First-principles data

| compound | space group | case | theory | remark | result | experimental value |
|---|---|---|---|---|---|---|
| Ge$_2$SiN$_4$ | P2$_1$/m | biaxially strained by -3% in the (001) plane | SevenNet-0 (machine-learned potential) | - | energy relative to the unstrained cell 23.62 meV/atom; mean in-plane stress, positive in tension -11.00 GPa | - |
| V$_2$PBr | Amm2 | under 5 GPa | PET-OMat-S (machine-learned potential) | - | volume 15.4 Å³/atom | - |
| rock-salt SiC | Fm-3m | - | r²SCAN | doubtful: it includes the strain energy of another functional's geometry | formation energy 0.47 eV/atom | SiC (phase not stated): formation enthalpy -65.3 kJ/mol (298 K) |
| Sc2GaN3 | P-3m1 | - | GGA-PBEsol | - | calculated smallest direct gap 1.287 eV | - |
| Zr4CN3 | R-3m | - | GGA-PBEsol | - | density of states within about 0.2 eV of the Fermi level 0.299 states/eV per atom | - |
| NbV2O6 | P-3m1 | on the lattice of NbZr2O6 | r²SCAN+D3(BJ)-ATM | - | net magnetic moment 0.33 μB/atom | - |
| cristobalite-type BAsO$_4$ | - | biaxially strained by -0.75% in the (110) plane | HSE06@PBE | - | calculated smallest direct gap 6.877 eV | - |
| HfGeN$_2$ | P4/mmm | - | GGA-PBEsol | - | formation energy -0.70 eV/atom | - |
| rhombohedral Bi | R-3m | - | GGA-PBE | - | lattice constant a 4.583 Å; lattice constant c 12.16 Å; density 9.411 g/cm³; mean distance to the nearest neighbour 3.107 Å; shortest distance from Bi to another atom 3.107 Å | a = 4.546, c = 11.862 Å (rhombohedral, 298 K, hexagonal axes), density 9.8 g/cm³ (rhombohedral, 298 K) |
| Cd2SSe | P-4m2 | - | HSE03 | - | calculated band gap 1.61 eV | - |
| MgZnO$_2$ | P3m1 | - | GGA-PBEsol | - | lattice constant a 3.265 Å; lattice constant c 20.55 Å; density 4.260 g/cm³; mean distance to the nearest neighbour 1.973 Å | - |
| ZnH$_2$O$_2$ | - | 2D slab | LDA | - | calculated smallest direct gap 2.702 eV | - |
| Te$_{11}$Se | C2 | biaxially strained by -2% in the (001) plane | GGA-PBEsol | doubtful | energy relative to the unstrained cell 4.342 meV/atom | - |
| Mg2GeO4 | Fd-3m | +2% biaxial strain in the (110) plane | GLLB-SC | doubtful | hole mass (harmonic mean over directions) 1.109 m_e | - |
| SnSrTi$_2$O$_6$ | P4/mmm | - | GGA-PBEsol | - | calculated smallest direct gap 1.023 eV | - |
| Ba2TiRuO6 | Amm2 | - | GGA-PBE | doubtful | largest spin moment on one atom 0.453 μB | - |
| TiMoN$_2$ | P$\bar{3}$m1 | under 7.5 GPa | r²SCAN | - | calculated band gap 0.00 eV | - |
| HfVO4 | I-4m2 | -3% biaxial strain in the (001) plane | GGA-PBE | - | lattice constant a 3.758 Å; lattice constant c 10.53 Å; density 6.555 g/cm³; mean distance to the nearest neighbour 1.955 Å; shortest distance from O to its first shell of neighbours 1.926 Å; longest distance from O to its first shell of neighbours 2.211 Å | - |
| NbSi$_3$C$_2$Ge$_2$ | Amm2 | under 10 GPa | GGA-PBEsol | - | volume 14.5 Å³/atom | - |
| IrNi$_3$GeSi$_3$ | R3 | under 4.5 GPa | PET-MAD-S 1.6 (machine-learned potential) | - | volume 11.8 Å³/atom | - |
| Mg$_2$ZrTiS$_6$ | R3 | -1% [11$\bar{2}$0] uniaxial strain | GGA-PBE | without LO-TO splitting | highest zone-center phonon frequency 348 cm-1 | - |
| HfSSe | P3m1 | - | rev-vdW-DF2 | - | elastic constant C33 44.70 GPa; elastic constant C44 12.50 GPa | - |
| Fe5Co2Ni3 | P4/mmm | - | GGA-PBE | - | density of states at the Fermi level 0.880 states/eV per atom; spin polarisation near the Fermi level -61.36 %; largest spin moment on one atom 2.689 μB | - |
| Sn3S2Se | P-3m1 | on the lattice of Pb3S2Se | PET-MAD-S 1.6 (machine-learned potential) | - | elastic constant C44 29.69 GPa; Poisson's ratio (Hill average) 0.245; longitudinal speed of sound in a polycrystal 3.756 km/s; transverse speed of sound in a polycrystal 2.184 km/s; elastic Debye temperature 238.5 K | - |